Relaxed structures from a DFT study of a regular Ge-Ge bond near the interface of GeO2 on Ge(001) (model 2)

They can include metastable forms and reference structures, such as a clean host or a free molecule. Learned potentials proposed many of the starting structures, and made any amorphous part.

A periodic cell (124 Ge, 4 H and 64 O atoms, charge +1, net moment 1 μB), relaxed in HSE06:
192
Lattice="11.3532 0 0 0 11.3532 0 -0.3471 0.6245 28.2975" pbc="T T T"
O 11.132 2.506 0.098
Ge 4.593 4.32 0.107
Ge 7.665 1.677 0.187
O 6.243 8.166 0.168
O 0.685 8.371 0.204
O 4.003 9.801 0.363
O 9.867 10.157 0.904
O 9.559 4.49 1.055
Ge 2.918 5.7 1.407
Ge 5.222 8.962 1.352
Ge 11.083 9.012 1.546
Ge 5.883 2.829 1.554
Ge 8.419 5.717 1.639
Ge 8.721 11.338 1.629
Ge 2.269 0.753 1.761
Ge 0.402 2.433 1.759
Ge 1.391 4.412 2.84
Ge 4.127 7.279 2.843
Ge 6.92 10.151 2.817
Ge 9.823 7.313 2.853
Ge 4.214 1.646 2.958
Ge 1.303 10.225 3.005
Ge 9.937 1.498 3.123
Ge 6.986 4.391 3.076
Ge 11.277 5.855 4.237
Ge 2.728 8.692 4.304
Ge 8.338 8.684 4.268
Ge 5.593 0.178 4.35
Ge 8.475 2.991 4.415
Ge 2.822 3.105 4.372
Ge 5.556 5.91 4.358
Ge 11.282 0.124 4.575
Ge 1.301 7.271 5.724
Ge 4.172 10.094 5.745
Ge 1.404 1.639 5.795
Ge 7.003 1.592 5.79
Ge 4.164 4.506 5.818
Ge 9.905 4.451 5.75
Ge 7.011 7.284 5.77
Ge 9.755 10.053 5.796
Ge 2.785 0.181 7.193
Ge 8.405 0.165 7.221
Ge -0.042 3.038 7.204
Ge 5.592 3.043 7.195
Ge 2.717 5.893 7.214
Ge 8.453 5.852 7.165
Ge 5.591 8.696 7.194
Ge 11.221 8.654 7.185
Ge 4.172 1.619 8.611
Ge 9.862 1.601 8.589
Ge 1.333 4.451 8.647
Ge 7.021 4.456 8.594
Ge 9.839 7.244 8.628
Ge 4.168 7.287 8.611
Ge 1.304 10.127 8.555
Ge 6.989 10.121 8.633
Ge 8.44 3.03 10.006
Ge 5.588 5.85 10.044
Ge 2.733 8.723 9.986
Ge 8.406 8.666 10.035
Ge -0.074 11.54 10.038
Ge 5.592 11.57 10.041
Ge 2.759 3.023 10.069
Ge -0.095 5.845 10.076
Ge 7 1.663 11.433
Ge 1.359 7.295 11.414
Ge 4.136 10.15 11.389
Ge 9.846 10.084 11.411
Ge 1.334 1.608 11.488
Ge 4.184 4.435 11.496
Ge 9.829 4.413 11.467
Ge 6.978 7.278 11.48
Ge -0.065 8.673 12.84
Ge 5.5 8.723 12.844
Ge 8.387 11.513 12.765
Ge -0.098 3.028 12.921
Ge 8.399 5.827 12.899
Ge 2.77 5.907 12.877
Ge 2.803 11.541 12.887
Ge 5.612 3.039 12.961
Ge 9.777 1.517 14.2
Ge 9.922 7.2 14.241
Ge 1.395 10.061 14.231
Ge 6.918 10.18 14.183
Ge 1.337 4.525 14.283
Ge 4.235 1.546 14.363
Ge 7.001 4.476 14.43
Ge 4.122 7.346 14.359
Ge 8.278 8.577 15.389
Ge -0.03 11.51 15.517
Ge 2.807 3.097 15.586
Ge 8.398 2.901 15.661
Ge -0.099 5.854 15.825
Ge 5.863 6.298 15.79
Ge 2.677 8.693 15.839
Ge 5.639 11.453 15.864
O 7.153 7.44 16.119
H 3.65 3.961 16.533
Ge 1.212 1.776 16.804
O 8.841 9.424 16.811
Ge 10.113 3.993 16.97
Ge 7.065 1.599 17.221
Ge 1.049 7.47 17.324
Ge 4.049 10.12 17.285
Ge 10.388 10.108 17.257
O 0.061 2.924 17.527
O 5.263 6.225 17.456
O -0.005 8.772 17.895
O 5.924 2.718 18.045
Ge 2.604 0.548 18.383
O 9.225 4.281 18.462
O 4.58 8.919 18.499
O 9.996 11.276 18.497
O 1.645 6.626 18.762
Ge 5.306 7.356 18.807
Ge 8.37 0.454 18.944
O 7.359 10.364 18.993
O 3.37 1.99 19.101
Ge 5.011 2.389 19.5
O 1.615 10.994 19.513
O 6.803 7.733 19.634
O 4.415 6.395 19.971
Ge 9.837 4.264 20.09
O 5.66 0.919 20.183
H 8.526 1.174 20.277
O 10.756 5.74 20.282
Ge 1.144 5.911 20.288
Ge 7.297 9.259 20.322
O 10.813 2.867 20.477
O 1.831 4.302 20.545
O 5.157 3.647 20.669
O 8.413 4.037 21.046
O 8.857 9.065 21.039
Ge 5.021 5.296 21.181
Ge 1.091 11.26 21.153
Ge 0.927 3.054 21.405
O 10.744 11.043 21.387
O 1.677 1.503 21.561
O 6.345 9.992 21.61
O 1.568 6.902 21.656
Ge 5.713 11.6 21.787
O 6.505 5.842 21.897
O 1.806 9.969 22.049
O 3.98 8.296 22.348
Ge 9.751 9.927 22.273
Ge 7.867 4.913 22.439
O 3.847 5.386 22.46
O 4.177 11.32 22.54
O 6.495 1.447 22.747
Ge 2.979 6.872 22.677
Ge 3.333 9.843 22.836
O 9.214 5.897 22.917
O 0.512 3.591 23.006
O 10.403 8.585 23.161
O 8.805 10.948 23.329
O 7.442 3.893 23.772
Ge 9.359 7.36 23.837
O 7.716 7.959 24.004
Ge 6.728 2.375 24.193
O 0.631 11.062 24.264
O 2.65 6.973 24.39
H 1.36 10.442 24.423
O 3.021 9.756 24.572
Ge 0.931 3.278 24.662
O 2.583 2.723 24.765
Ge 8.477 11.231 25.017
O 7.861 1.504 25.185
O 5.352 2.794 25.164
O 10.225 7.065 25.3
O 0.71 4.817 25.411
O 5.126 8.145 25.39
Ge 3.381 8.223 25.374
Ge 6.835 8.5 25.412
O -0.086 2.124 25.481
O 7.167 10.209 25.581
Ge 0.124 11.765 25.765
Ge 3.825 2.742 25.974
O 9.861 11.146 26.084
Ge 10.786 5.693 26.182
O 9.396 4.699 26.559
O 7.539 7.57 26.709
O 2.545 8.172 26.889
O 3.835 1.3 26.974
O 3.533 4.12 27.013
O 1.273 11.351 27.022
H 6.647 1.802 27.22
O 0.175 6.375 27.597
O 5.364 6.098 27.681
Ge 1.332 7.609 28.049
Ge 2.692 11.78 27.986
Ge 9.198 3.866 28.084
Ge 6.631 7.223 28.154

A periodic cell (248 Ge, 8 H and 128 O atoms, charge +2), relaxed in HSE06:
384
Lattice="11.3532 11.3532 0 -11.3532 11.3532 0 -0.3471 0.6245 28.2975" pbc="T T T"
O -0.24 2.522 0.076
O 6.204 8.189 0.136
O -0.241 13.876 0.095
Ge -6.759 15.675 0.057
Ge 4.561 15.667 0.127
O -5.114 8.178 0.154
O 0.654 8.375 0.187
Ge -3.704 13.025 0.18
Ge 7.65 13.037 0.191
O 0.667 19.727 0.204
O -7.349 9.812 0.304
O 3.948 9.792 0.373
O -1.505 10.154 0.908
O 9.844 10.154 0.906
O -1.801 4.512 1.044
O -1.817 15.863 1.044
Ge -6.154 8.97 1.329
Ge 5.196 8.968 1.347
Ge 2.915 5.693 1.392
Ge -0.288 9.01 1.549
Ge -5.495 14.18 1.528
Ge 2.884 17.024 1.452
Ge -2.656 11.331 1.629
Ge 8.702 11.34 1.631
Ge 5.865 14.181 1.562
Ge -2.951 17.091 1.639
Ge -0.293 20.365 1.554
Ge 0.387 2.439 1.74
Ge -2.949 5.722 1.652
Ge -9.106 12.109 1.737
Ge 2.239 12.116 1.775
Ge 0.377 13.788 1.762
Ge 1.384 4.41 2.829
Ge -7.243 7.287 2.834
Ge 4.118 7.279 2.836
Ge -4.462 10.148 2.813
Ge 6.895 10.155 2.814
Ge -1.543 7.317 2.862
Ge -7.159 12.999 2.942
Ge 1.365 15.745 2.879
Ge -1.544 18.67 2.866
Ge -10.069 10.23 2.998
Ge 1.281 10.224 3.012
Ge 4.196 12.999 2.967
Ge -1.422 1.499 3.115
Ge -1.434 12.844 3.123
Ge -4.388 15.747 3.054
Ge 6.974 15.743 3.081
Ge -0.083 5.853 4.237
Ge 5.545 5.913 4.35
Ge -8.638 8.702 4.3
Ge -3.032 8.693 4.271
Ge 2.718 8.694 4.302
Ge 8.322 8.696 4.271
Ge -5.778 11.54 4.345
Ge -0.095 17.211 4.256
Ge -2.885 2.991 4.412
Ge 2.807 3.108 4.363
Ge -5.811 5.919 4.353
Ge 5.579 11.534 4.358
Ge -2.897 14.351 4.402
Ge 2.805 14.45 4.395
Ge -0.081 0.132 4.57
Ge -0.089 11.479 4.581
Ge 1.297 7.271 5.725
Ge -7.191 10.097 5.746
Ge 1.297 18.631 5.727
Ge 1.396 1.64 5.795
Ge -1.456 4.45 5.753
Ge 4.158 4.508 5.811
Ge -4.352 7.285 5.771
Ge 7.001 7.285 5.767
Ge -1.611 10.053 5.806
Ge 4.165 10.089 5.753
Ge 9.749 10.058 5.799
Ge 7 12.948 5.794
Ge -4.359 12.951 5.786
Ge 1.392 12.981 5.816
Ge -1.47 15.803 5.758
Ge 4.159 15.867 5.822
Ge -0.049 3.039 7.199
Ge -2.909 5.855 7.163
Ge 2.719 5.896 7.206
Ge -5.77 8.703 7.191
Ge -0.138 8.656 7.182
Ge 5.588 8.696 7.197
Ge -8.577 11.543 7.186
Ge -2.959 11.527 7.216
Ge 2.783 11.531 7.201
Ge 8.402 11.522 7.22
Ge -5.768 14.404 7.187
Ge -0.056 14.396 7.202
Ge 5.589 14.404 7.191
Ge -2.915 17.215 7.167
Ge 2.714 17.256 7.212
Ge -0.138 20.015 7.181
Ge -1.491 1.602 8.595
Ge -4.333 4.457 8.601
Ge 1.335 4.453 8.64
Ge -1.516 7.243 8.63
Ge -7.188 7.295 8.618
Ge 4.167 7.285 8.619
Ge -4.367 10.123 8.633
Ge 1.305 10.116 8.566
Ge 6.993 10.12 8.637
Ge -7.179 12.972 8.609
Ge -1.497 12.956 8.592
Ge 4.183 12.972 8.618
Ge -4.339 15.812 8.598
Ge 1.33 15.811 8.644
Ge -1.515 18.602 8.632
Ge 1.305 21.481 8.559
Ge -2.912 3.029 10.002
Ge -8.621 8.736 9.985
Ge -2.948 8.673 10.024
Ge 2.736 8.72 9.99
Ge -11.43 11.539 10.034
Ge -0.074 11.545 10.024
Ge -5.764 11.576 10.031
Ge 5.6 11.569 10.041
Ge -2.912 14.394 9.995
Ge -5.763 17.21 10.046
Ge 5.587 17.211 10.038
Ge -2.942 20.029 10.033
Ge -0.087 5.847 10.061
Ge -8.591 14.383 10.053
Ge 2.756 14.381 10.052
Ge -0.093 17.208 10.068
Ge 1.356 7.289 11.425
Ge -7.2 10.147 11.399
Ge -1.501 10.088 11.4
Ge 4.146 10.145 11.397
Ge -4.345 13.019 11.422
Ge 7.019 13.011 11.448
Ge 1.363 18.658 11.419
Ge -1.499 21.442 11.428
Ge -1.519 4.421 11.457
Ge -4.374 7.285 11.479
Ge -10.009 12.964 11.48
Ge 1.341 12.962 11.482
Ge -7.17 15.787 11.496
Ge -1.516 15.771 11.463
Ge 4.183 15.79 11.485
Ge -4.365 18.638 11.482
Ge -2.947 11.532 12.739
Ge -0.068 8.68 12.828
Ge 5.515 8.73 12.839
Ge 8.403 11.51 12.795
Ge -0.059 20.033 12.849
Ge -0.092 3.029 12.899
Ge -2.943 5.835 12.87
Ge 2.785 5.912 12.886
Ge -5.847 8.728 12.852
Ge 2.801 11.538 12.873
Ge -8.539 11.554 12.877
Ge -5.72 14.408 12.943
Ge -0.087 14.389 12.905
Ge 5.6 14.382 12.936
Ge -2.933 17.195 12.877
Ge 2.77 17.263 12.865
Ge -1.452 7.224 14.233
Ge -9.928 10.072 14.236
Ge 1.389 10.061 14.223
Ge -4.387 10.183 14.165
Ge 6.935 10.168 14.212
Ge -1.558 12.875 14.19
Ge 9.805 12.901 14.233
Ge 1.301 4.537 14.291
Ge 1.351 15.882 14.281
Ge -1.428 18.562 14.257
Ge 4.138 7.357 14.368
Ge -7.082 12.899 14.356
Ge 4.235 12.892 14.353
Ge 7.005 15.823 14.374
Ge -4.347 15.864 14.41
Ge 4.135 18.679 14.366
Ge -3.083 8.579 15.418
Ge -3.063 19.922 15.42
Ge -0.041 11.498 15.522
Ge -2.915 14.317 15.613
Ge 2.812 14.444 15.576
Ge -8.431 14.536 15.578
Ge -0.021 22.817 15.577
Ge 8.37 14.269 15.654
Ge -0.119 5.901 15.819
Ge -5.466 6.251 15.752
Ge 2.685 8.709 15.826
Ge -5.626 11.496 15.837
Ge -0.071 17.225 15.824
Ge -5.476 17.665 15.79
Ge 2.663 20.022 15.842
Ge 5.626 11.445 15.854
O -4.274 7.494 16.135
O -4.201 18.81 16.179
H 3.651 15.292 16.544
H -7.67 15.448 16.547
Ge 1.119 1.998 16.623
Ge 1.217 13.12 16.793
O -2.515 9.375 16.877
O -2.448 20.72 16.856
Ge -1.361 4.118 16.964
Ge -1.204 15.367 16.956
Ge -7.101 9.975 17.169
Ge 7.046 12.942 17.201
Ge -4.182 12.982 17.187
Ge 1.082 7.469 17.308
Ge -0.953 10.07 17.267
Ge 4.042 10.128 17.289
Ge -0.944 21.442 17.345
O 0.015 3.04 17.436
O 5.383 17.401 17.447
Ge 1.063 18.817 17.37
O 5.283 6.185 17.465
O 0.052 14.254 17.526
O 0.024 8.752 17.907
O 5.903 14.049 18.038
O 0.078 20.161 17.986
O -5.221 14.03 18.257
O -6.656 8.77 18.39
Ge 2.585 11.894 18.391
O -2.095 15.647 18.45
O -2.182 4.29 18.509
O 4.576 8.902 18.483
O 9.991 11.283 18.543
O -7.967 13.327 18.546
O -1.338 11.164 18.582
O 1.652 6.589 18.743
Ge -5.92 7.223 18.745
Ge 5.308 7.347 18.791
O 1.688 17.992 18.808
Ge -8.001 11.558 18.897
Ge -2.921 11.835 18.907
Ge 8.341 11.811 18.937
O 7.34 10.358 18.963
O -4.155 10.55 18.998
O 3.352 13.326 19.133
Ge -6.492 13.827 19.39
O -4.442 7.737 19.536
O 1.583 11.01 19.53
O -9.591 11.178 19.484
Ge 5.005 13.706 19.495
O 6.794 7.726 19.639
O 4.384 6.389 19.942
O 4.507 17.716 19.953
Ge -1.495 4.225 20.107
Ge -1.475 15.602 20.072
Ge -4.114 9.308 20.213
O -6.589 12.146 20.222
O 5.654 12.233 20.172
H -2.831 12.588 20.231
O -0.581 5.704 20.299
Ge 1.158 5.907 20.279
Ge 7.295 9.261 20.299
H 8.482 12.517 20.28
O -0.561 17.079 20.297
Ge 1.181 17.248 20.318
O -0.462 2.836 20.381
O 1.87 4.302 20.546
O -0.497 14.209 20.469
O 1.871 15.639 20.549
O -6.435 14.968 20.648
O 5.197 14.953 20.668
O -2.56 9.213 20.939
O -2.907 15.348 21.009
O -2.469 20.455 20.969
O -2.843 3.923 21.144
Ge -10.193 11.291 21.157
Ge 1.079 11.268 21.175
Ge -6.391 16.65 21.16
Ge 5.078 16.603 21.165
O -0.521 22.353 21.347
Ge 0.945 3.061 21.391
O -5.219 9.962 21.43
O -0.622 11.09 21.441
Ge 0.956 14.406 21.421
O 1.567 6.901 21.647
O 6.364 9.978 21.61
O 1.683 12.849 21.617
O -9.593 12.885 21.561
O 1.614 18.202 21.711
O -4.766 5.811 21.808
Ge -5.846 11.528 21.792
Ge 5.716 11.582 21.784
O -4.854 17.132 21.776
O -9.374 9.977 21.909
O 1.793 9.968 22.06
Ge -1.651 9.948 22.241
Ge -1.578 21.273 22.232
O 3.967 8.305 22.35
O -4.96 12.865 22.428
Ge -3.494 16.234 22.374
Ge -3.462 4.868 22.462
O 3.847 5.408 22.481
O -7.363 8.217 22.455
O 4.18 11.311 22.538
O 3.921 16.671 22.457
Ge 2.963 6.891 22.69
O 6.5 12.786 22.736
Ge 3.018 18.12 22.744
Ge 3.319 9.85 22.85
O -7.081 11.183 22.942
O -2.175 17.232 22.884
O 0.436 3.568 22.965
O -2.139 5.866 22.968
Ge -8.04 9.736 22.973
O 0.539 14.991 23.003
O -1.031 8.556 23.064
O -0.963 19.912 23.117
O -2.661 10.899 23.297
O 8.848 10.967 23.273
O -3.982 15.193 23.664
Ge -2.042 7.363 23.838
O 7.354 15.256 23.789
Ge -2.013 18.693 23.811
O -3.692 7.943 23.998
Ge -4.74 13.678 23.999
O -3.653 19.291 23.978
O -10.722 11.068 24.203
Ge 6.701 13.705 24.196
O 0.543 10.965 24.299
O 2.62 6.992 24.395
H -10.093 10.357 24.414
H 1.313 10.397 24.463
O 2.695 18.139 24.459
Ge 0.84 3.287 24.639
O -8.557 9.565 24.633
O 3.004 9.767 24.583
O -8.874 14.07 24.749
Ge 0.914 14.632 24.666
O 2.558 14.063 24.779
O -6.157 14.066 24.904
Ge -2.957 11.205 24.989
Ge 8.48 11.224 24.965
O -3.661 12.8 25.024
O 7.88 12.853 25.15
O 5.322 14.076 25.171
O 0.624 4.842 25.345
O -1.163 7.123 25.304
O -1.13 18.39 25.258
O -0.175 2.108 25.422
O 5.113 8.14 25.351
O -6.283 8.175 25.369
Ge 3.367 8.234 25.386
Ge -4.565 8.465 25.425
Ge 6.82 8.499 25.385
O -0.137 13.46 25.408
Ge 3.329 19.438 25.45
O 7.146 10.215 25.488
O 0.683 16.148 25.454
O -4.227 10.171 25.597
Ge -11.247 11.76 25.715
Ge 0.063 11.76 25.762
Ge -7.576 14.09 25.9
O 9.86 11.093 26.03
Ge 3.799 14.073 25.993
O -1.586 11.206 26.067
Ge -0.612 5.731 26.174
Ge -0.61 17.031 26.191
O -1.993 4.729 26.555
O -2.005 16.041 26.55
O -3.863 7.517 26.701
O -3.821 18.959 26.698
O 2.538 8.183 26.897
O -7.543 12.678 26.935
O -7.76 15.507 26.906
O -10.087 11.363 26.962
O 1.207 11.382 27.03
O 3.792 12.632 26.986
O 3.528 15.467 27.013
O 2.543 19.388 26.976
H -4.68 13.182 27.173
H 6.641 13.178 27.211
O 0.181 6.376 27.572
O 0.085 17.729 27.616
O -5.979 17.465 27.664
O 5.302 17.477 27.703
Ge -8.678 11.789 27.955
Ge 2.639 11.776 28.004
Ge -2.177 3.884 28.081
Ge 1.318 7.618 28.061
Ge -2.184 15.224 28.093
Ge 1.268 18.915 28.119
Ge -4.752 7.215 28.176
Ge -4.73 18.607 28.151
